| crystal | space group | functional | remark | result | measured |
|---|---|---|---|---|---|
| NaFe2F6 | Pc, monoclinic | r2SCAN+U | - | largest local moment 4.06 μB; saturation magnetization 0.10 T; energy advantage of parallel spin alignment over the best alternative arrangement -69 meV per magnetic atom | - |
| MoP | P-6m2 | DFT (r2SCAN) | - | density 7.31 g/cm3; decomposition energy ΔE_d (compound minus competing phases) -114 meV/atom; atomisation energy per atom 5.22 eV/atom; density of states at the Fermi level 0.37 per eV per atom | density 7.34 g/cm³ (hexagonal, 298 K) |
| K2Si2O5 | R3, rhombohedral | DFT (r2SCAN) | - | E_f -2.71 eV/atom | K2Si2O5 (phase not stated): formation enthalpy -593.5 kcal/mol (298 K, crystalline, from the elements) |
| EuRu4Sb12 | Im-3, cubic | DFT (r2SCAN) | the magnetic order is undecided | net magnetization 0.38 μB per atom | saturation moment per atom 0.429 μB (filled skutterudite, single crystal, printed per Eu) |
| MgAl2H8 | P1 | vdW-DF-cx | - | density 1.32 g/cm3; decomposition energy ΔE_d (compound minus competing phases) 55 meV/atom | MgAl2H8 (P-3m1): density 1.1 g/cm³ |
| LiSr(O2)3 | R-3, rhombohedral | DFT (PBE) | - | V/N 11.8 Å³/atom | - |
| RbNbCl3 | P63/mmc, hexagonal | r2SCAN+rVV10 | - | density 3.68 g/cm3; decomposition energy ΔE_d (compound minus competing phases) 105 meV/atom; atomisation energy per atom 4.06 eV/atom | - |
| YCo4In | F-43m, cubic | DFT (r2SCAN) | - | density 8.20 g/cm3; decomposition energy ΔE_d (compound minus competing phases) 111 meV/atom; atomisation energy per atom 4.34 eV/atom; density of states at the Fermi level 1.15 per eV per atom | - |